First-principles data

Q: What does r²SCAN give for Pd5Pt5Rh2 in C2/m?
A: The cell volume per atom is 15.0 Å3/atom.